DFT results

| compound | space group | case | functional | remark | result |
|---|---|---|---|---|---|
| NbReS2Se2 | #156 | - | rev-vdW-DF2 | - | electronic density of states near the Fermi level (within about 0.2 eV) 0.787 states/eV per atom; largest atomic spin magnetic moment 0.000 μ_B |
| ordered Sn0.3Si0.7 | #119 | uniaxial strain ∥ [001]: -1.5% | GGA-PBEsol | - | electronic density of states near the Fermi level (within about 0.2 eV) 0.148 states/eV per atom; strain energy 1.378 meV/atom; σ (uniaxial, tension positive) -1.214 GPa |
| NbV2Si6 (niobium vanadium silicide) | #21 | - | LDA (VWN) | - | electronic density of states near the Fermi level (within about 0.2 eV) 0.490 states/eV per atom |
| ZrNiSi2 (zirconium nickel silicide) | #31 | +0.5% equibiaxial strain in (001) | GGA-PBEsol | - | electronic density of states near the Fermi level (within about 0.2 eV) 0.280 states/eV per atom; strain energy 0.622 meV/atom; half-trace of the in-plane stress tensor (compression negative) 1.540 GPa |
| ordered Ta0.5Nb0.5Se4 | #89 | +2.4% equibiaxial strain in (001) | GGA-PBE | - | electronic density of states near the Fermi level (within about 0.2 eV) 0.280 states/eV per atom; strain energy 9.376 meV/atom; half-trace of the in-plane stress tensor (compression negative) 2.594 GPa |
| InTlSe2 | I4/mcm | +1.5% biaxial strain in the (001) plane | LDA (VWN) | - | electronic density of states near the Fermi level (within about 0.2 eV) 0.253 states/eV per atom |
| InTe (indium telluride) | #225 | - | PBE+D3(BJ) | - | electronic density of states near the Fermi level (within about 0.2 eV) 0.465 states/eV per atom; mean carrier speed at the Fermi energy 9.936 10⁵ m/s |
| InNbS4 (indium niobium sulfide) | #166 | - | LAK | - | electronic density of states near the Fermi level (within about 0.2 eV) 0.431 states/eV per atom |
| Ag-Sn compound AgSn | #156 | - | GGA-PBEsol | doubtful | electronic density of states near the Fermi level (within about 0.2 eV) 0.338 states/eV per atom |
| Mo2ReS3Se3 | - | nanosheet | WC | - | electronic density of states near the Fermi level (within about 0.2 eV) 0.439 states/eV per atom |
| Cu-Bi compound CuBi | #166 | constrained to the CuIn lattice | revPBE | - | electronic density of states near the Fermi level (within about 0.2 eV) 0.324 states/eV per atom; mean carrier speed at the Fermi energy 13.30 10⁵ m/s |
| HgBa2CdO4 (mercury barium cadmium oxide) | #123 | - | rSCAN | - | electronic density of states near the Fermi level (within about 0.2 eV) 0.154 states/eV per atom |
| rock-salt ZrN | #225 | -2.4% axial strain along [001] at fixed cross-section | rSCAN | - | electronic density of states near the Fermi level (within about 0.2 eV) 0.307 states/eV per atom; mean carrier speed at the Fermi energy 10.72 10⁵ m/s; strain energy 13.38 meV/atom; σ (uniaxial, tension positive) -15.20 GPa |
| NiCuZn2 | Pmmm | +1.2% biaxial strain in the (010) plane | GGA-PBE | - | electronic density of states near the Fermi level (within about 0.2 eV) 0.409 states/eV per atom; mean carrier speed at the Fermi energy 6.649 10⁵ m/s; strain energy 0.855 meV/atom; half-trace of the in-plane stress tensor (compression negative) 0.853 GPa |
| Zr3WN4 (zirconium tungsten nitride) | #187 | - | RPBE | - | electronic density of states near the Fermi level (within about 0.2 eV) 0.395 states/eV per atom |
| TaWSe4 (tantalum tungsten selenide) | #187 | uniaxial strain ∥ [11-20]: -2% | LDA | - | electronic density of states near the Fermi level (within about 0.2 eV) 0.441 states/eV per atom |
| YSbTe4 | #187 | P = 4.5 GPa | GGA-PBEsol | - | electronic density of states near the Fermi level (within about 0.2 eV) 0.611 states/eV per atom |
| ZrReS4 (zirconium rhenium sulfide) | #187 | - | GGA-PBEsol | - | electronic density of states near the Fermi level (within about 0.2 eV) 0.575 states/eV per atom; largest atomic spin magnetic moment 0.000 μ_B |
| TiWGe2Si2 | C2 | - | GGA-PBEsol | - | electronic density of states near the Fermi level (within about 0.2 eV) 0.417 states/eV per atom |
| WP (tungsten phosphide) | #216 | - | GGA-PBE | - | electronic density of states near the Fermi level (within about 0.2 eV) 1.414 states/eV per atom; mean carrier speed at the Fermi energy 3.438 10⁵ m/s; E − E(WC-type) 982.6 meV/atom |
| RuIr | P-6m2 | -2% biaxial strain in the (0001) plane | r²SCAN+rVV10 | - | electronic density of states near the Fermi level (within about 0.2 eV) 0.857 states/eV per atom; mean carrier speed at the Fermi energy 5.935 10⁵ m/s; strain energy 29.13 meV/atom; half-trace of the in-plane stress tensor (compression negative) -17.57 GPa |
| SrMnSi2 (strontium manganese silicide) | #139 | P = 4 GPa | SCAN | doubtful | electronic density of states near the Fermi level (within about 0.2 eV) 0.589 states/eV per atom |
| SiGa | #119 | - | r²SCAN | - | electronic density of states near the Fermi level (within about 0.2 eV) 0.404 states/eV per atom; mean carrier speed at the Fermi energy 11.86 10⁵ m/s |
| NbSiC2 | #186 | - | GGA-PBE | - | electronic density of states near the Fermi level (within about 0.2 eV) 0.414 states/eV per atom |
| CaZrCd4Sb4 | P2/m | - | RPBE | doubtful | electronic density of states near the Fermi level (within about 0.2 eV) 0.365 states/eV per atom |
| Gd-In compound GdIn | #221 | constrained to the CaIn lattice | GGA-PBEsol | doubtful | electronic density of states near the Fermi level (within about 0.2 eV) 0.843 states/eV per atom; spin polarisation in the vicinity of the Fermi level -45.66 % |
| Cu3Ni3In2Sb2 (copper nickel indium antimonide) | #25 | -2.4% equibiaxial strain in (001) | GGA-PBEsol | doubtful: the k-mesh, or the interpolation on it, may be too coarse | electronic density of states near the Fermi level (within about 0.2 eV) 0.354 states/eV per atom |
| Fe-Co-Ni compound Fe4Co3Ni | #65 | - | LDA | - | electronic density of states near the Fermi level (within about 0.2 eV) 1.102 states/eV per atom; spin polarisation in the vicinity of the Fermi level -71.81 %; largest atomic spin magnetic moment 2.709 μ_B |
| NaBSe2 | #8 | P = 5 GPa | PBE+D3 | - | electronic density of states near the Fermi level (within about 0.2 eV) 0.365 states/eV per atom; mean carrier speed at the Fermi energy 3.015 10⁵ m/s |
| Sr2HfNbO6 (strontium hafnium niobium oxide) | #47 | - | LDA | - | electronic density of states near the Fermi level (within about 0.2 eV) 0.224 states/eV per atom |
| NaPb | P4/mmm | - | r²SCAN | - | electronic density of states near the Fermi level (within about 0.2 eV) 0.440 states/eV per atom; mean carrier speed at the Fermi energy 10.66 10⁵ m/s; G_H 15.44 GPa; Hill-averaged Young's modulus 39.21 GPa; C11 56.94 GPa; C12 17.70 GPa |
| zinc-blende Sn0.5Ge0.5 | - | - | WC | - | electronic density of states near the Fermi level (within about 0.2 eV) 0.048 states/eV per atom |